formula & symmetry & theory & WGP extinction ratio at 248 nm [dB] & TM transmittance of the wire-grid polarizer at 248 nm [%] \\
\hline
La3Ni2B2N3 & I4/mmm & Meep, on r²SCAN & 25.7 & 47 \\